First-principles data

Ni₅Se₂Si (I4/mmm) was studied in r²SCAN+D3(BJ), where its cell volume per atom equals 14 Å³/atom.
Within HSE06, Co₃Cu (Pmmn) (remark: doubtful: the cell isn't fully relaxed) is found to have a cell volume per atom of 12 Å³/atom.
Mg₂O₆TiZr (P2₁/c) was studied in rigid-ion Morse (force field), where its cell volume per atom equals 11 Å³/atom.
Au₅Cu₄ (I4/mmm) was studied in EAM (force field) (remark: doubtful: it relaxed to a cell whose proportions differ from the given one's by over 8%), where its cell volume per atom equals 15 Å³/atom.